CdSnCl6 (R-3), (10-10) surface, 9.0 Å film
functional: DFT (PBEsol)
calculated band gap: 1.45 eV

HfZrSe2Te2 (P3m1), neutral Zr vacancy (site 1 of 2), 48-atom cell
functional: rVV10
remark: doubtful: the cell, or its vacuum, may be too small for this result
density of states within about 0.4 eV of the Fermi level: 0.277 states/eV per atom

CsSmSe<sub>2</sub> (R-3m, No. 166)
functional: PBEsol+U
density of states within about 0.4 eV of the Fermi level: 1.018 states/eV per atom
spin polarisation near the Fermi level: 39.88 %
largest spin moment on one atom: 5.595 μB

PtY<sub>4</sub>Se<sub>2</sub>S (P2/m, No. 10), substitutional Hf impurity at the Y site (next to 2 Pt, 1 S and 3 Se), 1 of 16 replaced
functional: hybrid DFT (HSE06)
substitution energy: 1.37 eV

CuLi<sub>2</sub>O<sub>2</sub> (C2/m, No. 12), substitutional Se impurity at the O site, 1 of 12 replaced
functional: DFT (PBEsol)
remark: doubtful: the moment doesn't fit the electron count, so bands are partly filled on this k-mesh
density of states within about 0.4 eV of the Fermi level: 0.248 states/eV per atom
spin polarisation near the Fermi level: -18.17 %
net spin moment of the cell: 4.233 μB
largest spin moment on one atom: 0.536 μB

B2NP (P-4m2)
functional: BEEF-vdW
hole mass (harmonic mean over directions): 0.332 m_e
shear modulus (Hill average): 208.2 GPa
Young's modulus (Hill average): 476.5 GPa
elastic constant C11: 504.1 GPa
elastic constant C12: 47.39 GPa

Zn<sub>2</sub>PdZr<sub>3</sub> (P4/mmm, No. 123), (110) slab, d<sub>slab</sub> = 9.4 Å
functional: hybrid DFT (HSE06)
work function: 4.10 eV

ScOCl, two-dimensional crystal
functional: DFT-LDA
calculated widest gap near the Fermi level: 4.098 eV
calculated gap between filled and empty levels: 4.098 eV

OsCoSr<sub>2</sub>O<sub>6</sub> (I4/m, No. 87)
functional: r2SCAN+rVV10
density of states within about 0.2 eV of the Fermi level: 0.682 states/eV per atom
spin polarisation near the Fermi level: 24.21 %
largest spin moment on one atom: 2.792 μB

VInMgCl<sub>6</sub> (P312, No. 149), (11-20) slab, d<sub>slab</sub> = 12.6 Å
functional: hybrid DFT (HSE06)
net moment: 0.22 μB/atom

δ-SrSiO<sub>3</sub>, substitutional Se impurity at the O site (site 7 of 9), 1 of 18 replaced
functional: DFT-LDA
remark: doubtful: it includes the strain energy of another functional's geometry
substitution energy: 5.72 eV

W5Ir4Ni (P4/mmm), (110) surface, 3.9 Å film
functional: DFT (PBEsol)
surface energy: 3.46 J/m2

CaLa2Bi9 (P4/mmm), neutral Bi interstitial, 24-atom cell, from the pure elements
functional: hybrid DFT (HSE06)
remark: doubtful: it includes the strain energy of another functional's geometry
defect formation energy: 1.34 eV

AlLaF<sub>6</sub> (Fm-3m, No. 225)
functional: hybrid DFT (HSE06)
calculated band gap: 9.34 eV

NbPt2 (Immm), Pb substituting for Pt, 1 in 18
functional: MS1
remark: doubtful: it includes the strain energy of another functional's geometry
substitution energy: 2.32 eV

RhNb<sub>4</sub>Ti<sub>4</sub> (I4/mmm, No. 139)
functional: PET-MAD-S 1.6 (machine-learned potential)
remark: doubtful: the cell is unstable against strain in DFT
elastic constant C44: 30.76 GPa
Poisson's ratio (Hill average): 0.376
longitudinal speed of sound in a polycrystal: 5.012 km/s
transverse speed of sound in a polycrystal: 2.236 km/s
elastic Debye temperature: 292.4 K